Simulation summary

[r2SCAN+rVV10] clean ruthenium (0001) surface, tricarbonyl(trimethylenemethane)ruthenium adsorbed on a full inhibitor layer of isopropanol (bound by iPrOH → C3H7O* + ½ H2; 3.8 per nm²), less one molecule per cell,, 1.57 nm² supercell (remark: the inhibitors move aside, over an unknown barrier): closest approach of the molecule's C to any surface Ru atom = 1.92 angstrom, height of the precursor's Ru relative to the undisturbed layer's topmost non-H atom = -1.4 angstrom, net Bader charge on the adsorbed molecule = -1.28 e